Relaxed structures from a DFT study of an In dangling bond (backed by two P and one O) near the interface of Al2O3 on In-terminated InP(001)

They can include metastable forms and reference structures, such as a clean host or a free molecule. Learned potentials proposed many of the starting structures, and made any amorphous part.

A reaction's end (Al58H3In56O98P48, charge -1), relaxed in r2SCAN:
263
Lattice="11.8136 0 0 0 11.8136 0 0.3338 0.4991 31.6408" pbc="T T T"
In 6.454 5.718 0.001
In 0.513 0.135 0.075
In 8.984 3.047 0.133
O 7.883 10.846 0.11
In 2.762 3.305 0.217
In 11.502 6.294 0.162
In 6.058 0.044 0.422
In 8.922 9.23 0.905
In 2.94 9.084 1.006
P 4.515 4.761 1.537
P 7.408 1.783 1.692
P 10.281 4.645 1.686
P 1.544 1.72 1.82
P 1.352 7.408 1.837
P 7.309 7.491 1.76
P 10.643 10.783 1.851
P 4.549 10.646 2.038
In 5.893 3.285 3.135
In 8.963 0.313 3.194
In 11.819 3.204 3.182
In 3.061 6.074 3.215
In 8.845 6.097 3.245
In 0.044 9.114 3.309
In 2.972 0.338 3.388
In 5.977 8.997 3.367
P 4.541 1.79 4.736
P 10.365 1.781 4.738
P 1.543 4.626 4.68
P 7.376 4.649 4.729
P 10.358 7.587 4.704
P 7.505 10.579 4.675
P 4.418 7.589 4.772
P 1.548 10.565 4.784
In 6.003 0.237 6.168
In 11.84 0.258 6.192
In 3.004 3.196 6.218
In 8.88 3.213 6.221
In 0.071 6.131 6.163
In 5.941 6.135 6.229
In 8.927 9.095 6.2
In 3.003 9.106 6.268
P 1.524 1.713 7.673
P 7.438 1.709 7.687
P 4.468 4.667 7.698
P 10.392 4.681 7.659
P 1.511 7.61 7.681
P 7.428 7.636 7.669
P 4.512 10.598 7.671
P 10.387 10.579 7.672
In 8.921 6.161 9.144
In 3.011 0.243 9.156
In 8.921 0.239 9.169
In 5.96 3.193 9.166
In 11.856 3.193 9.153
In 2.995 6.146 9.167
In 5.961 9.112 9.168
In 11.852 9.096 9.157
P 4.481 1.725 10.627
P 10.401 1.71 10.639
P 1.498 4.69 10.623
P 7.446 4.687 10.615
P 4.492 7.607 10.623
P 10.394 7.612 10.634
P 1.51 10.584 10.613
P 7.439 10.583 10.633
In 5.994 0.284 12.115
In 2.989 3.217 12.08
In 8.933 3.221 12.102
In 5.982 6.151 12.137
In 2.966 9.066 12.059
In 8.91 9.088 12.101
In 11.863 0.226 12.154
In 11.849 6.137 12.156
P 4.466 10.55 13.455
P 1.513 1.781 13.564
P 7.462 1.782 13.577
P 10.396 4.648 13.636
P 4.478 4.657 13.562
P 1.51 7.642 13.608
P 7.493 7.601 13.61
P 10.347 10.553 13.592
In 3.039 0.253 14.902
In 2.999 6.118 15.032
In 5.99 9.175 14.955
In 8.948 0.324 15.084
In 5.979 3.237 15.104
In 11.763 9.044 15.107
In 11.822 3.149 15.178
In 8.915 6.074 15.17
P 4.647 1.484 16.431
P 4.591 7.594 16.418
P 1.408 10.749 16.357
P 7.278 10.776 16.441
P 1.562 4.684 16.566
P 10.36 1.702 16.675
P 7.478 4.584 16.67
P 10.482 7.459 16.715
In 2.95 9.118 17.432
In 8.792 9.117 17.522
In 3.028 2.912 17.643
In 6.311 6.42 17.917
In 0.258 0.457 18.131
In 0.459 6.137 18.432
O 1.475 7.93 18.352
In 6.042 0.371 18.455
In 9.038 3.184 18.579
O 7.243 8.119 18.572
O 1.483 2.014 18.776
O 7.753 1.319 19.176
O 4.407 3.295 19.153
O 2.641 10.129 19.302
O 8.593 10.202 19.363
O 3.312 5.956 19.668
Al 1.282 8.976 19.737
O 4.274 0.665 19.761
H 8.773 6.641 19.818
O 5.582 10.219 19.822
O 0.651 4.577 19.909
O 6.013 5.828 19.946
Al 7.089 9.285 19.906
Al 4.554 4.807 19.981
H 9.169 6.052 20.044
O 11.389 9.327 19.994
O 11.496 11.776 20.08
Al 1.079 2.899 20.231
Al 10.062 10.638 20.314
Al 3.937 10.825 20.31
O 11.72 6.942 20.647
Al 4.333 2.212 20.736
Al 7.908 1.376 20.953
O 11.375 2.448 21.026
O 6.2 2.156 21.142
Al 3.033 6.783 21.138
O 2.233 8.312 21.097
O 2.549 2.911 21.226
O 9.488 0.429 21.352
Al 0.401 5.477 21.395
O 7.116 8.222 21.38
Al 6.15 6.701 21.518
Al 10.931 8.326 21.501
O 4.705 4.006 21.578
O 9.538 9.541 21.62
O 8.482 3.036 21.723
Al 11.335 0.762 21.774
O 3.139 10.632 21.989
Al 10.211 3.235 22.146
Al 6.646 3.659 22.122
O 2.064 5.626 22.144
O 4.488 6.887 22.136
O 7.254 11.936 22.164
O 4.219 1.167 22.353
O 10.869 4.873 22.394
O 6.867 5.429 22.545
O 1.191 0.882 22.552
Al 3.022 4.05 22.583
O 9.822 7.379 22.644
Al 2.122 9.238 22.62
Al 8.427 8.56 22.675
O 0.303 9.049 22.683
Al 5.897 1.064 22.808
Al 8.906 11.507 23.017
Al 2.808 12.114 22.997
O 10.804 11.465 23.232
O 10.921 2.31 23.48
O 6.432 2.673 23.584
Al 10.192 6.003 23.643
O 1.565 3.699 23.766
O 2.841 8.084 23.789
O 4.099 4.721 23.873
O 8.497 9.972 23.868
Al 0.969 2.02 23.954
Al 3.772 6.54 23.96
O 7.562 7.695 24.025
Al 11.731 10.213 23.983
O 8.758 1.102 24.171
Al 7.163 6.007 24.241
O 1.745 10.318 24.247
O 8.873 5.181 24.449
O 6.074 0.429 24.594
O 2.734 1.199 24.551
O 11.665 6.337 24.598
Al 7.254 1.732 24.805
Al 1.13 5.079 24.865
O 5.267 6.832 24.852
Al 10.228 1.628 25.105
Al 8.13 8.944 25.29
Al 2.357 8.955 25.253
O 12.015 1.412 25.424
Al 4.985 4.52 25.382
O 6.721 4.754 25.422
O 2.562 5.933 25.388
O 10.952 9.551 25.417
O 6.317 9.558 25.585
O 9.399 7.581 25.764
Al 8.45 4.122 25.902
Al 11.318 7.747 25.871
O 10.143 3.307 25.998
Al 5.368 8.152 26.042
Al 3.649 1.366 26.058
O 4.566 2.936 26.134
Al 6.038 11.233 26.055
O 7.753 2.492 26.258
O 1.201 8.297 26.388
O 3.69 8.73 26.369
O 9.686 0.457 26.502
O 0.996 4.26 26.454
O 4.525 11.788 26.754
O 8.547 9.716 26.9
Al 10.227 10.508 26.883
Al 0.721 0.956 26.999
O 4.463 5.302 27.006
Al 2.581 5.067 27.137
Al 11.371 3.571 27.245
O 11.056 6.518 27.2
Al 9.291 6.633 27.242
O 6.523 7.446 27.244
O 12.033 11.155 27.241
O 2.359 1.419 27.314
O 8.601 5.042 27.444
O 6.898 12.071 27.41
Al 8.381 1.282 27.597
Al 2.563 8.064 27.749
Al 4.781 3.623 27.892
O 11.514 1.978 28.054
O 1.894 6.402 28.111
Al 5.52 6.311 28.259
Al 7.625 8.852 28.254
O 3.04 3.775 28.373
O 10.779 9.416 28.422
O 4.12 7.522 28.548
Al 5.354 12.14 28.532
O 4.861 2.052 28.626
O 6.122 4.612 28.649
Al 12.054 6.117 28.558
O 6.055 9.678 28.626
O 8.811 7.467 28.664
O 8.527 2.67 28.772
O 11.639 4.415 28.825
Al 0.384 10.347 28.772
Al 3.042 1.902 28.941
Al 7.851 4.25 28.91
O 1.974 9.503 28.86
O 9.192 12.12 29.045
O 3.659 11.928 29.344
Al 10.648 1.203 29.424
Al 5.144 8.54 29.568
Al 9.984 8.392 29.678
O 11.447 7.101 29.806
O 8.447 9.536 29.767
O 6.102 7.085 29.923
O 11.782 11.693 29.902
Al 2.997 10.485 29.976
Al 8.023 11.204 29.997
O 6.422 12.016 30.017
O 1.726 2.142 30.152
Al 0.555 3.483 30.174
O 8.11 4.839 30.611
O 10.902 2.469 30.729
O 4.15 9.357 30.718
H 4.286 2.983 30.876
O 1.274 4.734 31.189
O 10.363 8.443 31.429
O 2.098 10.825 31.44

A reaction's end (Al58H3In56O98P48, charge -1), relaxed in HSE06:
263
Lattice="11.8136 0 0 0 11.8136 0 0.3338 0.4991 31.6408" pbc="T T T"
In 6.436 5.716 0.015
In 0.517 0.138 0.073
O 7.866 10.815 0.1
In 8.985 3.067 0.152
In 2.747 3.324 0.242
In 11.487 6.319 0.171
In 6.073 0.032 0.433
In 8.92 9.226 0.906
In 2.935 9.1 0.987
P 4.515 4.756 1.567
P 7.415 1.778 1.703
P 10.286 4.659 1.701
P 1.536 1.72 1.827
P 1.353 7.431 1.845
P 7.314 7.486 1.778
P 10.634 10.783 1.858
P 4.546 10.645 2.044
In 8.965 0.313 3.214
In 11.818 3.209 3.196
In 5.898 3.275 3.153
In 3.056 6.087 3.224
In 8.846 6.1 3.268
In 0.039 9.127 3.324
In 2.97 0.339 3.395
In 5.973 8.998 3.375
P 1.537 4.639 4.69
P 7.371 4.651 4.745
P 10.352 7.603 4.721
P 7.493 10.584 4.689
P 4.53 1.793 4.75
P 10.361 1.788 4.752
P 4.414 7.596 4.784
P 1.54 10.578 4.8
In 5.991 0.24 6.183
In 11.833 0.27 6.212
In 2.996 3.207 6.23
In 8.873 3.217 6.238
In 5.933 6.139 6.242
In 0.071 6.151 6.173
In 8.911 9.102 6.219
In 2.992 9.111 6.279
P 1.512 1.734 7.69
P 7.424 1.714 7.703
P 4.455 4.679 7.717
P 10.377 4.713 7.658
P 1.51 7.617 7.707
P 7.406 7.645 7.689
P 4.498 10.6 7.683
P 10.377 10.586 7.687
In 11.843 3.242 9.149
In 2.993 0.243 9.161
In 8.902 0.236 9.184
In 5.947 3.204 9.18
In 2.997 6.159 9.206
In 8.912 6.182 9.159
In 5.922 9.104 9.195
In 11.84 9.105 9.177
P 4.455 1.733 10.629
P 10.38 1.757 10.604
P 7.436 4.706 10.626
P 1.508 10.584 10.627
P 7.422 10.561 10.643
P 1.468 4.729 10.655
P 4.469 7.618 10.696
P 10.376 7.63 10.66
In 5.953 0.256 12.092
In 11.851 0.28 12.093
In 2.964 3.234 12.072
In 8.913 3.226 12.096
In 2.877 9.038 12.149
In 8.907 9.104 12.15
In 6.014 6.173 12.179
In 11.849 6.206 12.215
P 7.404 1.787 13.538
P 4.445 4.688 13.547
P 4.465 10.517 13.465
P 10.332 10.672 13.516
P 1.51 1.776 13.557
P 10.394 4.637 13.639
P 7.556 7.567 13.716
P 1.347 7.747 13.768
In 3.019 12.032 14.887
In 8.864 0.298 15.014
In 5.837 3.143 15.03
In 2.943 6.161 14.988
In 5.996 9.164 14.991
In 11.844 3.164 15.159
In 8.927 5.921 15.269
In 11.358 9.167 15.369
P 1.37 10.782 16.331
P 4.648 1.39 16.429
P 4.549 7.592 16.402
P 1.641 4.623 16.535
P 7.349 10.696 16.476
P 10.375 1.634 16.613
P 7.269 4.482 16.632
In 2.863 9.103 17.379
P 9.978 6.643 17.544
In 9.028 9.038 17.476
In 3.073 2.853 17.642
In 6.27 6.448 17.918
In 0.321 0.438 18.146
In 8.739 2.892 18.107
O 1.434 7.877 18.319
H 9.215 5.785 18.38
In 0.54 6.021 18.39
In 6.045 12.056 18.432
O 7.252 8.127 18.471
O 1.495 2.028 18.777
O 7.734 1.308 19.145
O 4.422 3.266 19.159
H 9.471 3.865 19.328
O 2.665 10.048 19.285
O 8.67 10.147 19.312
O 4.302 0.623 19.745
O 3.349 5.934 19.676
Al 1.29 8.88 19.744
Al 7.15 9.243 19.826
O 5.638 10.213 19.784
O 0.687 4.572 19.936
O 6.041 5.802 19.931
Al 4.581 4.776 19.988
O 11.426 9.319 20.013
O 11.509 11.771 20.06
Al 1.111 2.894 20.247
Al 10.098 10.612 20.3
Al 3.953 10.78 20.285
Al 4.365 2.178 20.731
O 11.79 6.967 20.711
Al 7.938 1.379 20.947
O 11.401 2.436 21.02
O 6.23 2.142 21.123
Al 3.074 6.758 21.146
O 2.285 8.289 21.1
O 2.584 2.892 21.234
O 9.508 0.42 21.323
O 7.161 8.192 21.323
Al 0.434 5.484 21.413
Al 6.187 6.682 21.499
Al 10.962 8.327 21.524
O 4.74 3.983 21.581
O 9.562 9.539 21.619
O 8.509 3.022 21.701
Al 11.355 0.751 21.756
O 3.159 10.623 21.967
Al 10.236 3.225 22.132
Al 6.672 3.639 22.112
O 4.533 6.875 22.131
O 7.287 11.934 22.147
O 2.107 5.61 22.156
O 4.256 1.139 22.342
O 10.892 4.864 22.392
O 1.212 0.874 22.544
O 6.903 5.41 22.527
Al 3.054 4.035 22.589
O 9.832 7.372 22.636
Al 2.152 9.23 22.609
Al 8.439 8.55 22.652
O 0.338 9.046 22.694
Al 5.932 1.045 22.803
Al 8.937 11.489 22.993
Al 2.83 12.107 22.985
O 10.832 11.45 23.199
O 10.94 2.309 23.474
O 6.473 2.648 23.565
Al 10.213 5.998 23.634
O 1.586 3.692 23.765
O 2.873 8.08 23.779
O 8.507 9.958 23.845
Al 0.984 2.013 23.942
O 4.125 4.72 23.868
Al 3.792 6.532 23.949
O 7.561 7.689 24.002
Al 11.765 10.219 23.976
O 8.797 1.077 24.159
Al 7.203 5.99 24.221
O 1.782 10.317 24.233
O 8.896 5.18 24.445
O 2.758 1.203 24.536
O 6.115 0.415 24.587
O 11.681 6.334 24.593
Al 7.297 1.713 24.784
Al 1.149 5.075 24.857
O 5.268 6.814 24.87
Al 10.244 1.636 25.106
Al 2.38 8.948 25.237
Al 8.14 8.943 25.272
O 12.029 1.411 25.414
Al 4.997 4.572 25.393
O 6.742 4.756 25.41
O 2.582 5.923 25.379
O 10.976 9.56 25.408
O 6.328 9.558 25.59
O 9.411 7.584 25.745
Al 8.466 4.124 25.903
Al 11.334 7.754 25.859
O 10.162 3.315 25.997
Al 5.379 8.149 26.044
Al 3.661 1.397 26.051
O 4.567 2.974 26.134
Al 6.055 11.239 26.062
O 7.785 2.486 26.23
O 1.003 4.277 26.45
O 1.22 8.301 26.368
O 3.704 8.738 26.361
O 9.702 0.466 26.508
O 4.548 11.827 26.746
O 8.565 9.719 26.878
Al 10.243 10.515 26.874
Al 0.727 0.972 26.997
O 4.469 5.328 27.021
Al 2.586 5.083 27.134
Al 11.384 3.587 27.245
O 11.066 6.543 27.2
Al 9.302 6.647 27.23
O 12.041 11.173 27.242
O 2.366 1.436 27.303
O 6.529 7.456 27.254
O 8.612 5.056 27.439
O 6.911 12.082 27.418
Al 8.395 1.296 27.593
Al 2.574 8.082 27.74
Al 4.779 3.647 27.89
O 11.523 1.994 28.052
O 1.903 6.423 28.104
Al 7.641 8.865 28.239
Al 5.523 6.329 28.272
O 3.039 3.792 28.364
O 10.795 9.432 28.417
O 4.128 7.548 28.546
Al 5.363 12.18 28.531
O 4.859 2.082 28.632
O 6.128 4.631 28.646
Al 12.063 6.137 28.556
O 6.081 9.684 28.636
O 8.524 2.691 28.748
O 8.823 7.48 28.652
O 11.657 4.433 28.82
O 1.981 9.527 28.849
Al 0.391 10.37 28.772
Al 3.041 1.926 28.932
Al 7.854 4.266 28.91
O 9.191 12.15 29.058
O 3.668 11.948 29.329
Al 10.653 1.225 29.422
Al 5.156 8.555 29.567
Al 9.992 8.409 29.667
O 8.467 9.554 29.739
O 11.461 7.112 29.813
O 6.085 7.087 29.945
O 11.781 11.712 29.905
Al 3.009 10.506 29.959
Al 8.015 11.212 29.982
O 6.422 12.04 30.024
O 1.72 2.148 30.142
Al 0.558 3.495 30.175
O 8.095 4.834 30.626
O 10.89 2.498 30.722
O 4.153 9.375 30.709
H 4.256 3.04 30.862
O 1.27 4.733 31.204
O 10.352 8.448 31.421
O 2.11 10.845 31.423

A reaction's end (Al58H3In56O98P48, charge -1), relaxed in HSE06:
263
Lattice="11.8136 0 0 0 11.8136 0 0.3338 0.4991 31.6408" pbc="T T T"
In 6.433 5.717 0.015
In 0.517 0.127 0.083
In 8.979 3.063 0.149
O 7.868 10.817 0.113
In 2.75 3.321 0.241
In 11.487 6.316 0.175
In 6.071 0.03 0.441
In 8.922 9.225 0.913
In 2.938 9.089 0.993
P 4.517 4.755 1.56
P 7.415 1.778 1.699
P 10.286 4.653 1.693
P 1.541 1.716 1.823
P 1.356 7.421 1.843
P 7.313 7.485 1.771
P 10.638 10.779 1.859
P 4.546 10.639 2.042
In 5.901 3.278 3.144
In 8.969 0.315 3.205
In 11.822 3.206 3.184
In 3.061 6.082 3.219
In 8.848 6.098 3.254
In 0.046 9.12 3.316
In 2.975 0.338 3.386
In 5.978 8.996 3.368
P 4.538 1.791 4.733
P 10.369 1.786 4.738
P 1.542 4.633 4.676
P 7.379 4.652 4.729
P 10.357 7.595 4.704
P 7.501 10.581 4.673
P 4.42 7.594 4.772
P 1.548 10.573 4.783
In 6.002 0.242 6.162
In 11.843 0.266 6.191
In 3.006 3.204 6.21
In 8.884 3.22 6.216
In 0.072 6.141 6.154
In 5.945 6.14 6.224
In 8.926 9.104 6.196
In 3.002 9.112 6.261
P 10.395 4.694 7.646
P 1.526 1.724 7.664
P 7.436 1.719 7.673
P 4.469 4.673 7.686
P 1.506 7.62 7.669
P 7.429 7.644 7.66
P 4.508 10.607 7.657
P 10.385 10.589 7.664
In 3.013 0.253 9.142
In 11.858 3.21 9.135
In 2.992 6.155 9.145
In 8.929 6.175 9.13
In 5.959 9.123 9.149
In 11.848 9.107 9.147
In 8.921 0.256 9.153
In 5.962 3.202 9.152
P 4.479 1.736 10.61
P 10.399 1.736 10.613
P 1.502 4.702 10.605
P 7.458 4.693 10.59
P 4.484 7.619 10.593
P 10.392 7.628 10.626
P 1.511 10.596 10.594
P 7.43 10.604 10.604
In 2.961 9.072 12.037
In 5.989 0.296 12.096
In 11.865 0.258 12.114
In 2.991 3.23 12.059
In 8.938 3.238 12.093
In 5.99 6.168 12.085
In 11.858 6.151 12.138
In 8.897 9.117 12.076
P 4.456 10.561 13.429
P 1.513 1.798 13.547
P 4.511 4.662 13.515
P 10.338 10.605 13.535
P 7.462 1.791 13.555
P 10.389 4.683 13.62
P 7.459 7.634 13.559
P 1.506 7.662 13.592
In 3.026 0.248 14.88
In 5.978 9.195 14.935
In 3.062 6.155 14.956
In 8.934 0.325 15.064
In 11.779 3.143 15.14
In 5.992 3.249 15.085
In 8.933 6.183 15.132
In 11.694 9.066 15.056
P 1.367 10.771 16.325
P 4.712 1.417 16.389
P 4.564 7.634 16.42
P 7.28 10.768 16.431
P 1.727 4.568 16.452
P 7.495 4.633 16.602
P 10.345 1.716 16.656
P 10.509 7.499 16.659
In 2.898 9.164 17.417
In 8.798 9.091 17.479
In 3.081 2.754 17.628
In 6.317 6.424 17.873
In 0.23 0.472 18.116
O 1.495 7.889 18.358
In 6.058 0.3 18.455
In 1.296 5.883 18.514
O 7.239 8.107 18.54
In 8.988 3.18 18.577
O 1.477 2.013 18.786
O 7.724 1.266 19.195
O 4.359 3.295 19.167
O 2.614 10.101 19.306
O 8.603 10.155 19.349
O 3.19 5.92 19.714
O 4.28 0.649 19.761
H 9.173 5.883 19.831
H 8.931 6.59 19.827
Al 1.262 8.891 19.776
O 5.581 10.202 19.805
O 5.91 5.874 19.908
Al 7.093 9.256 19.878
O 0.67 4.543 19.984
Al 4.514 4.793 20.002
O 11.393 9.311 20.021
O 11.466 11.768 20.051
Al 1.093 2.853 20.276
Al 10.059 10.601 20.305
Al 3.922 10.806 20.3
Al 4.344 2.194 20.752
O 11.892 7.008 20.803
Al 7.907 1.356 20.962
O 11.378 2.422 21.051
O 2.317 8.343 21.116
O 6.203 2.163 21.153
Al 3.007 6.781 21.23
O 2.56 2.879 21.26
O 9.486 0.408 21.36
Al 0.399 5.478 21.45
O 7.122 8.197 21.362
Al 6.147 6.686 21.502
O 4.693 4.007 21.586
Al 10.964 8.333 21.55
O 9.546 9.533 21.634
O 8.487 3.016 21.738
Al 11.328 0.725 21.762
O 3.149 10.652 21.994
Al 6.675 3.638 22.137
O 4.496 6.848 22.141
Al 10.212 3.215 22.165
O 2.079 5.595 22.204
O 7.257 11.938 22.182
O 4.235 1.169 22.369
O 10.854 4.861 22.407
O 6.876 5.417 22.526
O 1.184 0.87 22.561
Al 3.031 4.021 22.618
Al 2.147 9.26 22.637
O 9.829 7.377 22.656
Al 8.428 8.55 22.671
O 0.335 9.084 22.704
Al 5.907 1.059 22.829
Al 8.916 11.495 23.022
Al 2.814 12.129 23
O 10.813 11.46 23.235
O 10.918 2.323 23.515
O 6.449 2.662 23.597
Al 10.188 6 23.656
O 1.566 3.681 23.788
O 2.856 8.074 23.788
O 4.109 4.702 23.898
O 8.495 9.959 23.864
Al 0.95 2.009 23.962
Al 3.77 6.517 23.991
O 7.56 7.687 24.022
Al 11.756 10.231 24.004
O 8.773 1.081 24.187
Al 7.162 5.998 24.234
O 1.774 10.316 24.267
O 8.868 5.18 24.457
O 6.086 0.425 24.612
O 2.736 1.199 24.558
O 11.663 6.326 24.607
Al 7.273 1.717 24.812
Al 1.13 5.071 24.872
O 5.269 6.828 24.86
Al 10.224 1.633 25.131
Al 2.367 8.938 25.253
Al 8.133 8.94 25.288
O 12.011 1.403 25.437
Al 4.993 4.51 25.404
O 6.724 4.75 25.42
O 2.562 5.925 25.392
O 10.965 9.556 25.427
O 6.321 9.558 25.6
O 9.405 7.58 25.761
Al 8.451 4.125 25.915
Al 11.321 7.749 25.875
O 10.145 3.314 26.02
Al 5.373 8.149 26.049
Al 3.646 1.368 26.07
Al 6.043 11.234 26.078
O 4.566 2.934 26.155
O 7.768 2.49 26.255
O 1.208 8.29 26.385
O 3.694 8.722 26.37
O 9.687 0.462 26.528
O 0.993 4.269 26.465
O 4.533 11.802 26.769
O 8.554 9.713 26.895
Al 10.231 10.51 26.891
Al 0.716 0.963 27.015
O 4.459 5.302 27.014
Al 2.577 5.07 27.146
O 11.055 6.531 27.212
Al 9.291 6.641 27.244
O 2.356 1.419 27.322
Al 11.373 3.58 27.261
O 6.52 7.446 27.255
O 12.029 11.164 27.256
O 6.9 12.08 27.431
O 8.594 5.054 27.452
Al 8.382 1.293 27.613
Al 2.564 8.067 27.751
Al 4.769 3.629 27.907
O 11.514 1.987 28.067
O 1.894 6.409 28.116
Al 5.515 6.316 28.269
Al 7.631 8.858 28.252
O 3.03 3.779 28.375
O 10.784 9.425 28.429
O 4.119 7.528 28.55
Al 5.353 12.163 28.547
Al 12.054 6.126 28.567
O 6.066 9.673 28.637
O 4.85 2.067 28.652
O 6.113 4.62 28.654
O 8.813 7.475 28.665
O 8.511 2.686 28.771
O 11.646 4.424 28.835
Al 0.383 10.358 28.784
Al 3.033 1.909 28.949
Al 7.841 4.261 28.921
O 1.973 9.513 28.857
O 9.184 12.145 29.073
O 3.66 11.934 29.346
Al 10.649 1.214 29.438
Al 5.146 8.541 29.568
Al 9.984 8.402 29.678
O 11.453 7.107 29.82
O 8.455 9.547 29.753
O 6.083 7.079 29.94
O 11.777 11.7 29.916
Al 3 10.49 29.969
Al 8.013 11.206 29.997
O 6.416 12.024 30.036
O 1.712 2.137 30.153
Al 0.553 3.486 30.187
O 8.089 4.835 30.63
O 10.886 2.489 30.734
O 4.145 9.358 30.712
H 4.255 3.034 30.861
O 1.271 4.726 31.206
O 10.353 8.447 31.428
O 2.103 10.829 31.432
